First-principles data

At the BEEF-vdW on rescaled rev-vdW-DF2 geometries level, the N_Rh substitutional defect 0.5 Å beneath the Si-terminated MnP-type RhSi(011) surface (unit cell with b < a < c, N leaves the site during geometry optimization) (remark: the same calculation in rev-vdW-DF2 missed its lab check on pure metals) shows a formation energy of substitutional N at the Rh site relative to NH3(g) − 3/2 H2(g) and Rh(s) of 2.93 eV and an energy of segregation from the corresponding site 3.3 Å deep to this site (negative if favorable) of -0.59 eV. According to PBEsol on r2SCAN geometries, hafnium in place of an titanium atom in amorphous TiN (averaged over the different sites) (remark: not checked against measurements; a learned potential made the glass) has a ΔE_sub, reference: bulk Hf, bulk Ti of -0.02 eV. At the rev-vdW-DF2 level, the NiAl(110) slab with one Ga atom substituted at the Ni site 4.2 Å below its Al/Ni-terminated surface (remark: this method missed its lab check on pure metals) shows an E_sub (Ga from GaH3(g) − 3/2 H2(g), Ni to FM bulk Ni) of 0.43 eV. According to BEEF-vdW on rescaled rev-vdW-DF2 geometries, substitutional Ni at a site 1.8 Å below the Rh(100) surface (remark: the same calculation in rev-vdW-DF2 missed its lab check on pure metals) has a substitutional defect formation energy E_f (μ_Ni from ferromagnetic bulk Ni, μ_Rh from bulk Rh) of 0.16 eV and an energy of segregation from the corresponding site 3.7 Å deep to this site (negative if favorable) of -0.08 eV. At the BEEF-vdW on rescaled rev-vdW-DF2 geometries level, Mn in place of one Ir atom 4.4 Å below the Ir(111) surface (remark: the same calculation in rev-vdW-DF2 missed its lab check on pure metals) shows a substitution energy E_sub (references: gas-phase Mn atom, bulk solid Ir) of -3.96 eV. According to r2SCAN+rVV10 on rescaled rev-vdW-DF2 geometries, one Ta atom replacing one Al atom 1.1 Å under the Al-terminated (110) face of Al3Ta (remark: the same calculation in rev-vdW-DF2 missed its lab check on pure metals) has an E_sub (Ta replacing Al, solid Ta and Al as references) of 0.93 eV and an energy of segregation from the corresponding site 4.0 Å deep to this site (negative if favorable) of -0.06 eV. According to r2SCAN+rVV10 on rescaled rev-vdW-DF2 geometries, Ta in place of one Rh atom 2.3 Å below the Al/Rh-terminated RhAl(110) surface (remark: the same calculation in rev-vdW-DF2 missed its lab check on pure metals) has an E_sub (Ta replacing Rh, solid Ta and Rh as references) of 2.70 eV and an energy of segregation from the corresponding site 4.3 Å deep to this site (negative if favorable) of -1.11 eV. According to BEEF-vdW on rescaled rev-vdW-DF2 geometries, Al in place of one Ru atom 1.3 Å below the Al-terminated RuAl(100) surface (remark: the same calculation in rev-vdW-DF2 missed its lab check on pure metals) has an E_sub (Al replacing Ru, solid Al and Ru as references) of 1.12 eV and an energy of segregation from the corresponding site 4.3 Å deep to this site (negative if favorable) of 0.94 eV.